DFT results

Q: What does r2SCAN give for Zr<sub>2</sub>PtAl<sub>3</sub> (No. 194)?
A: The field gradient Vzz (Zr) is -1.01 ×10²¹ V/m², the field gradient's asymmetry (Zr) is 0.11, the quadrupole coupling size (Zr) is 4.28 MHz, the highest NQR line (Zr) is 1.28 MHz, the field gradient Vzz (Al) is 1.19 ×10²¹ V/m² and the field gradient's asymmetry (Al) is 0.55.